Computed values

SrLaAsS (space group R3m) by GW (G0W0@PBEsol) -> computed band gap E<sub>g</sub> 1.05 eV